formula & symmetry & theory & imaginary part of the dielectric constant due to interband transitions at 0.5 eV & imaginary part of the dielectric constant due to interband transitions at 0.75 eV & imaginary part of the dielectric constant due to interband transitions at 1 eV & imaginary part of the dielectric constant due to interband transitions at 1.25 eV & imaginary part of the dielectric constant due to interband transitions at 1.5 eV & imaginary part of the dielectric constant due to interband transitions at 2 eV \\
\hline
PtBi2AgO6 & #146 & DFT (r2SCAN) & 3.1 & 6.3 & 5.8 & 3.2 & 1.6 & 3.9 \\